Simulation summary

When a pair made of Y replacing Hf and H at an interstitial site in polar orthorhombic hafnium dioxide in Pca21 (charge -1, spin 1/2, about C1 symmetry, nucleus: Hf with 7 O at 2.01 to 2.27 Å and 1 H at 2.18 Å, 2.18 Å from the atom with the most spin) is calculated with HSE06 hybrid DFT (remark: this charge is never the stable one; the electron may be partly the host's own), the spin density integrated over the atom's Voronoi cell is 0.062 electrons, the spin-up minus spin-down s occupation in the atom's PAW sphere is 0.001 electrons, the integrated p spin density inside the atomic PAW sphere is 0.004 electrons and the d-projected spin magnetization within the atom's PAW sphere is 0.065 electrons. We ran r2SCAN on HSE06 geometries on Fe replacing Si in 3C-carborundum in F-43m (3C polytype, charge -1, spin 5/2, about Td symmetry, nucleus: C with 4 Si at 1.87 to 1.89 Å, 4.77 Å from the atom with the most spin, mean of 12 alike) and found that its spin density integrated over the atom's Voronoi cell is 0.017 electrons. When C on O's site next to Y on Zr's site in HfZrO4 in Pc (polar orthorhombic phase, Hf and Zr in alternate (001) planes, charge +2, spin 1/2, on the O site with 2 Hf and 2 Zr at a mean 2.19 Å, about C1 symmetry, nucleus: Y with 7 O at 2.11 to 2.82 Å, part of the defect, 3.3 Å from the atom with the most spin) is calculated with PBEsol on HSE06 geometries, the spin density integrated over the atom's Voronoi cell is -0.001 electrons. We ran HSE06 hybrid DFT on Co at an interstitial site in diamond cubic elemental silicon in Fd-3m (charge 0, spin 1/2, about D3d symmetry, nucleus: Si with 4 Si at 2.35 to 2.36 Å, 7.05 Å from the atom with the most spin, mean of 12 alike) (remark: not HSE06's ground state) and found that its spin density integrated over the atom's Voronoi cell is 0.000 electrons. We ran HSE06 hybrid DFT on a pair made of F replacing O and Nb replacing Zr in monoclinic zirconium oxide in P21/c (charge +1, spin 1/2, on the O site with 3 Zr at a mean 2.09 Å, about C1 symmetry, nucleus: Nb with 6 O at 1.99 to 2.22 Å and 1 F at 2.23 Å, part of the defect and with the most spin) and found that its spin density integrated over the atom's Voronoi cell is 0.786 electrons, its spin-up minus spin-down s occupation in the atom's PAW sphere is 0.005 electrons, its integrated p spin density inside the atomic PAW sphere is 0.007 electrons and its d-projected spin magnetization within the atom's PAW sphere is 0.768 electrons.